- O guest atom in an interstitial hole of the asymmetric 86° (8 -9 1 5)/(4 -3 -1 -15) grain boundary of A3 (hcp) Ru, site ranked 27 of 143 by stability with a machine-learned interatomic potential (1 = most stable), 0.97 solute atoms/nm²: LAK + Landauer transport (remark: the same calculation in r2SCAN missed its lab check on pure metals' clean boundaries) RA_doped − RA_clean 0.007 fΩ m², resistance-area product 0.829 fΩ m², mean electron reflectance with the (8 -9 1 5) grain as the incident side 54.7 %, mean electron reflectance with the (4 -3 -1 -15) grain as the incident side 60.6 %, area-normalised Landauer conductance, G/A 0.6958 ×10¹⁵ S/m²
- substitutional Ta on Ti sites at the (011) twin boundary in C54 TiSi2, 0.88 at./nm² of solute, a < b < c: r2SCAN + Landauer transport (remark: this method missed its lab check on pure metals' clean boundaries; the solute hardly binds there; the solute's site lies off the boundary plane; may not be converged) RA_doped − RA_clean 0.051 fΩ m², resistance-area product 0.877 fΩ m², mean reflection coefficient for electrons 34.9 %, area-normalised Landauer conductance, G/A 0.3981 ×10¹⁵ S/m²
- O interstitial at the asymmetric Σ33 (-2 -13 5)/(-3 -3 2) grain boundary in bcc Mo (misorientation angle 33.6°), site ranked 57 of 90 by stability with a machine-learned interatomic potential (1 = most stable), 0.72 solute atoms/nm²: LAK + Landauer transport (remark: the same calculation in r2SCAN missed its lab check on pure metals' clean boundaries) RA_doped − RA_clean 0.073 fΩ m², resistance-area product 0.960 fΩ m², mean electron reflectance with the (-2 -13 5) grain as the incident side 53.2 %, mean electron reflectance with the (-3 -3 2) grain as the incident side 52.7 %, area-normalised Landauer conductance, G/A 0.5517 ×10¹⁵ S/m²
- S in fcc Cu (at the Σ3 (112)[1-10] STGB), Cu-site substitution, solute areal density 1.6 nm⁻²: PBEsol + Landauer transport (remark: the same calculation in r2SCAN missed its lab check on pure metals' clean boundaries; may not be converged) RA_doped − RA_clean 0.246 fΩ m², resistance-area product 0.350 fΩ m², mean reflection coefficient for electrons 28.3 %, area-normalised Landauer conductance, G/A 0.8085 ×10¹⁵ S/m²